DFT results

compound, space group, method, net spin moment [Bohr magnetons per atom]
CoRh, "Pnma, orthorhombic", r2SCAN, 1.5